{"compound": "AgCsTe", "space_group": "P63/mmc, no. 194", "method": "a fit to the RPA's screening (on r2SCAN's bands)", "reciprocal screening length [Å⁻¹]": 1.12}
{"compound": "In2Se3", "space_group": "C2/m, no. 12", "method": "r2SCAN", "ΔH_f [eV per atom]": -0.67, "lab value": "In2Se3 (hexagonal): formation enthalpy -343 kJ/mol, or -0.711 eV/atom"}
{"compound": "AlNbTa6", "space_group": "I212121, no. 24", "method": "r2SCAN", "spin polarization of the current (negative for minority spin) [%]": 0.0, "lowest plasma frequency ω_p along any direction [eV]": 2.42, "free-carrier plasma frequency along the direction where it is highest [eV]": 2.59, "bulk resistivity times mean free path, ρ_0λ [10⁻¹⁶ Ω m²]": 18.0, "minimum ρλ over the transport axes [10⁻¹⁶ Ω m²]": 17.0, "(ρλ)_max (worst axis) [10⁻¹⁶ Ω m²]": 19.1}
{"compound": "SnCuHf", "space_group": "P63mc, no. 186", "method": "r2SCAN", "ΔH_f [eV per atom]": -0.29}
{"compound": "KAlSn", "space_group": "P4/nmm", "method": "r2SCAN", "magnetic moment [Bohr magnetons per atom]": 0.00}
{"compound": "FeLiNa2F6", "space_group": "Fm-3m, no. 225", "method": "r2SCAN+U", "largest local moment [Bohr magnetons]": 4.07, "magnetization [T]": 0.00, "ferromagnetic stabilization energy relative to the lowest competing magnetic order [meV per magnetic atom]": -2}
{"compound": "GaCuSeS", "space_group": "I212121, no. 24", "method": "AMSET (r2SCAN's bands fitted to HSE06's, with spin-orbit coupling)", "thermoelectric power from AMSET for 10¹⁹ holes/cm³ at 300 K [μV K⁻¹]": 303, "AMSET hole mobility along the second-best axis at 300 K [cm²/(V s)]": 71, "1/τ_POP (holes, pure crystal, 300 K) [per ps]": 31.4, "relative contribution of polar optical phonons to hole scattering in the pure crystal at 300 K [%]": 96}
{"compound": "Li2Zn2SiTe5", "space_group": "C2", "method": "r2SCAN", "CBM effective mass [m_e]": 1.25}